Simulation summary

formula; case; method; remark; result
unsupported 5-cation-layer ZrO2 (-111) slab cleaved from the monoclinic P21/c phase; with 1 adsorbed HCl per face in a 44 Å² surface unit cell; one-shot HSE06 on r2SCAN+rVV10 orbitals and geometries; not checked against measurements; "surface energy per unit area (mean of both faces, relative to the crystal and free HCl at 0 K) 0.41 J/m^2; relative energy ΔE taking the bulk m-phase (P21/c) and isolated HCl at 0 K as zero 112.8 meV per cation; integral adsorption energy per HCl, starting from the uncovered film (negative for exothermic uptake) -1.763 eV"
a free-standing (101) film of 3 cation layers cut from tetragonal (P42/nmc) Hf0.5Zr0.5O2; indexed on a 3.6 × 3.6 × 5.2 Å cell, Hf and Zr in alternate planes, with 4 H2O taken up on each face per 45 Å² cell; r2SCAN on r2SCAN+rVV10 geometries; "the same calculation in r2SCAN+rVV10 missed its lab check; it may have no barrier to the lower form; only metastable"; "surface energy per unit area (mean of both faces, relative to the crystal and free H2O at 0 K) -0.33 J/m^2; integral adsorption energy per H2O, starting from the uncovered film (negative for exothermic uptake) -1.124 eV"
polar o-phase (Pca21) HfO2 (100) film with 3 layers of metal ions and vacuum on both sides; polar axis along c, clean surfaces; r2SCAN+rVV10; "not checked against measurements; it may have no barrier to the lower form; only metastable"; "surface energy per unit area (mean of both faces) 2.74 J/m^2; energy above the bulk monoclinic (P21/c) polymorph 1484.3 meV per cation; E_rel with respect to the lowest minimum located for this film 464 meV per cation; absolute difference in E_vac between the top and bottom surfaces 0.00 eV"